{"compound": "Ag2Cu3F8 (silver copper fluoride)", "space_group": "C2/m", "system": "(110)-oriented surface, 5.1 Å thick layer", "method": "PBEsol+U", "remark": "doubtful: it includes the strain energy of another functional's geometry", "γ_surf [J/m2]": 0.58}
{"compound": "intermetallic Pd4Au4Bi", "space_group": "I4/mmm", "method": "DFT (r2SCAN)", "volume per atom [Å³ per atom]": 17.2}
{"compound": "NbVB2", "space_group": "I41md", "method": "GAM", "mean density of states in a window of roughly ±0.4 eV centred on EF [states/eV per atom]": 0.327}
{"compound": "CaLa2Pd2", "space_group": "P4/mbm", "system": "(100) surface, 11.9 Å film", "method": "DFT-PBEsol", "γ_surf [J/m2]": 0.98}
{"compound": "intermetallic Mg6AuGa", "space_group": "I4/mmm", "method": "hybrid DFT (HSE06)", "remark": "doubtful: it includes the strain energy of another functional's geometry", "E_f [eV/atom]": -0.17}
{"compound": "intermetallic TiRu2Al", "space_group": "P4/mmm", "method": "r2SCAN+rVV10", "mean density of states in a window of roughly ±0.4 eV centred on EF [states/eV per atom]": 0.598}
{"compound": "NiSiO3", "space_group": "C2/c", "method": "hybrid DFT (HSE06)", "largest single-site spin moment (m_max) [μ_B]": 1.770}
{"compound": "KRbCa2As2 (potassium rubidium calcium arsenide)", "space_group": "P4mm", "method": "DD-RSH-CAM", "E_onset (α = 10 μm⁻¹) [eV]": 2.950, "reflectivity R(λ = 589 nm) [%]": 19.56, "589 nm refractive index": 2.586, "extinction coefficient k at 589 nm": 0.000, "193 nm refractive index": 1.138, "extinction coefficient k at 193 nm": 1.634}
{"compound": "Ag3In2GaSe6 (silver indium gallium selenide)", "space_group": "C2/m", "method": "SG4", "volume per atom [Å³ per atom]": 20.9}
{"compound": "Pd2Si (palladium silicide)", "space_group": "P31m", "system": "point defect Co_Pd (4-fold site), 1 out of 18", "method": "PET-OMat-S (machine-learned potential)", "substitutional energy [eV]": 0.54}
{"compound": "intermetallic Cr4Ru8BeSn3", "space_group": "Pm-3m", "method": "DFT (r2SCAN)", "remark": "not the ground state", "E_f [eV/atom]": -0.07}
{"compound": "Ga5PAs4", "space_group": "I-4m2", "method": "DFT-PBEsol", "c13 [GPa]": 51.28, "c33 [GPa]": 113.9, "c44 [GPa]": 56.92, "νH": 0.242, "Vickers hardness HV from an empirical formula [GPa]": 6.802, "speed of sound (longitudinal, polycrystalline) [km/s]": 5.093}
{"compound": "intermetallic Co4Pt3Ni", "space_group": "Immm", "system": "(010)-oriented surface, 7.5 Å thick layer", "method": "hybrid DFT (HSE06)", "remark": "doubtful: the cells may be in different spin or electronic states, so their differences needn't come from the stated change", "mean density of states in a window of roughly ±0.2 eV centred on EF [states/eV per atom]": 0.234, "spin polarisation in the vicinity of the Fermi level [%]": -5.54, "largest single-site spin moment (m_max) [μ_B]": 2.434}
{"compound": "intermetallic Y2IrNi3", "space_group": "R-3m", "system": "neutral point defect Ni_Y, relative to the pure elements, supercell of 24 atoms", "method": "SevenNet-0 (machine-learned potential)", "energy of formation [eV]": 1.41}
{"compound": "Ba3Fe2InO9", "space_group": "P-3m1", "system": "neutral Ba vacancy (site 1 of 2), 30-atom cell", "method": "PBEsol+DMFT", "largest long-lived d-shell local moment in the paramagnetic state [μ_B]": 3.125, "maximum instantaneous local moment of a d shell [μ_B]": 3.361}
{"compound": "intermetallic Au5In2", "space_group": "C2/c", "system": "(100)-oriented surface, 13.1 Å thick layer", "method": "HISS", "calculated energy gap [eV]": 0.00}